DFT results

According to HSE06 hybrid DFT, La3Ni2 (space group No. 139) has a mean atomic volume of 26.0 A^3/atom. At the r2SCAN+D3(BJ) level, OsCl2F6 (space group No. 148) shows a formation energy of -1.44 eV atom⁻¹. According to r2SCAN meta-GGA, Mn5B2Sn (space group No. 140) (remark: doubtful: it includes the strain energy of another functional's geometry) has a formation energy of -0.06 eV atom⁻¹. At the r2SCAN+rVV10 level, ZrSPo (space group No. 62) shows a formation energy of -1.32 eV atom⁻¹.